HSE06 hybrid DFT gives interstitial O close to the interfaces between SiO2 and both polar basal faces of 4H-SiC (model 3) (depth 4.6 Å into 4H-SiC measured from interface 1, the (0001) Si face of 4H-SiC facing SiO2, 1 C and 1 Si bonding partners at charge 0, 3 Si at charge -2) (remark: one site in one model; a metastable level; this method missed its lab check; includes rebonding) a vertical level above valence band of 4H-SiC (charge -2 to -1) of 0.72 eV, a relaxation energy after the vertical transition (charge -2 to -1) of 1.42 eV and a mass-weighted displacement ΔQ between the charge states (-1/-2) of 7.5 amu^½ Å.